Cu2GaTeS2 (Cc) / DFT-r2SCAN / modulus of rigidity 27.0 GPa / modulus of elasticity 72.2 GPa / lateral contraction ratio ν 0.34 / density 5.20 g/cm3 / incompressibility K 73.1 GPa / universal elastic anisotropy (A_U) 0.93
Pt2As (P63/mmc) / DFT-r2SCAN / modulus of rigidity 54.7 GPa / modulus of elasticity 150 GPa / lateral contraction ratio ν 0.37 / density 15.1 g/cm3 / incompressibility K 186 GPa / universal elastic anisotropy (A_U) 1.3
Cu5Zn4Al (P4/mmm) / DFT-r2SCAN / modulus of rigidity 44.1 GPa / modulus of elasticity 119 GPa / lateral contraction ratio ν 0.35 / density 8.04 g/cm3 / incompressibility K 136 GPa / universal elastic anisotropy (A_U) 9.8
CoLa2BaS5 (#140) / DFT-r2SCAN / modulus of rigidity 35.1 GPa / modulus of elasticity 88.8 GPa / lateral contraction ratio ν 0.26 / density 4.86 g/cm3 / incompressibility K 62.8 GPa / universal elastic anisotropy (A_U) 0.05
Bi5Sr8As (#82) / r²SCAN+rVV10 / modulus of rigidity 15.9 GPa / modulus of elasticity 41.3 GPa / lateral contraction ratio ν 0.30 / density 6.06 g/cm3 / incompressibility K 33.7 GPa / universal elastic anisotropy (A_U) 1.0
C22H18O6 (#5) / r²SCAN+rVV10 / modulus of rigidity 6.0 GPa / modulus of elasticity 15.9 GPa / lateral contraction ratio ν 0.33 / density 1.53 g/cm3 / incompressibility K 14.9 GPa / universal elastic anisotropy (A_U) 4.2
PdCaSrBa2 (#123) / DFT-r2SCAN / modulus of rigidity 10.0 GPa / modulus of elasticity 25.4 GPa / lateral contraction ratio ν 0.27 / density 3.58 g/cm3 / incompressibility K 18.3 GPa / universal elastic anisotropy (A_U) 0.13
Ga3CuY2 (#156) / DFT-r2SCAN / modulus of rigidity 58.2 GPa / modulus of elasticity 141 GPa / lateral contraction ratio ν 0.22 / density 6.31 g/cm3 / incompressibility K 81.2 GPa / universal elastic anisotropy (A_U) 0.45